Computed values

Crystal & Space group & System & Method & Remark & Result \\
\hline
CsVAsPS7 & P1 & - & PET-OMat-S (machine-learned potential) & - & E$_{form}$ -0.53 eV atom⁻¹ \\
Sr$_{2}$Pb$_{4}$TeSe$_{5}$ & C2/m & - & vdW-DF3-opt2 & doubtful: it includes the strain energy of another functional's geometry & formation energy referenced to the P-3m1 phases of SrPb$_{2}$Te$_{3}$ and SrPb$_{2}$Se$_{3}$ -3.000 meV per atom \\
HfTiSSe$_{3}$ & - & vanadium-on-Ti substitution in a sheet, 1/6 substitution & r²SCAN & - & substitutional energy 1.70 eV \\
Mg$_{2}$CdS$_{3}$ & Fdd2 & (010) face, film thickness 12.1 Å & r²SCAN & - & surface energy σ 0.58 J m-2 \\
Cu$_{3}$SbS$_{4}$ & Pmn2$_{1}$ & - & HSEsol & - & electronic density of states near the Fermi level (within about 0.4 eV) 0.027 states/eV per atom \\
SrLaPt$_{2}$P$_{2}$ & P-3m1 & neutral missing La atom, 24-atom cell, chemical potentials of the pure elements & GGA-PBEsol & - & defect formation energy 5.49 eV \\
W$_{3}$Se$_{2}$Te$_{4}$ & P-6m2 & I-on-Se substitution, 1/8 substitution & MACE-MPA-0 (machine-learned potential) & doubtful: it includes the strain energy of another functional's geometry & substitutional energy 0.98 eV \\
TaNb$_{2}$W$_{2}$Mo & - & (100) slab, approximately 10 Å thick, indexed in the ordered unit cell, with Ti on the outermost Mo sites & HSE & - & vacuum work function 3.81 eV \\
Na$_{2}$CuAs & Cmcm & neutral missing Na atom, periodic cell with 32 atoms & HSE & - & calculated max. energy gap near E$_{F}$ 1.212 eV; calculated ε(lowest unoccupied) − ε(highest occupied) 0.000 eV \\
Ti$_{3}$Ni$_{2}$Al & P4/mmm & - & r²SCAN & - & length of lattice vector a 2.879 angstrom; cell length c 10.35 angstrom; density 5.573 g/cm³; average nearest-neighbor distance 2.617 angstrom; average distance between Ni and its 13 nearest neighbours 2.703 angstrom \\
Rb2LiCrBr6 & P-3m1 & (10-10) surface, 12.6 Å film & r²SCAN+rVV10 & - & surface energy σ 0.19 J m-2 \\
LaSc2In3 & P4/mmm & Ti substituting for Sc, 1 in 8 & HSE & - & substitutional energy 1.18 eV \\
CaCoNi$_{2}$Ga$_{4}$ & R-3m & (11-20) face, film thickness 8.0 Å & r²SCAN & - & average nearest-neighbor distance 2.470 angstrom; separation of the film's two opposite outermost atomic planes 6.300 angstrom; shortest interatomic distance d$_{min}$ 2.357 angstrom \\
RuCo3CuAl3 & P4mm & - & r²SCAN+rVV10 & - & electronic density of states near the Fermi level (within about 0.4 eV) 0.555 states/eV per atom; spin polarization ratio near the Fermi energy -38.00 %; largest local magnetic moment (spin contribution) 1.997 μ_B \\
Ba$_{5}$InSi$_{2}$ & Fmmm & Al-on-In substitution, 1/4 substitution & HSE & - & substitutional energy 0.88 eV \\
La$_{3}$Ni$_{2}$N$_{3}$P$_{2}$ & I4/mmm & - & GGA-PBEsol & without LO-TO splitting & highest Γ-point phonon frequency 795 1/cm \\